Task: estimate the r²SCAN result for Ni2Pt [Immm].
Answer: volume 12.3 A^3/atom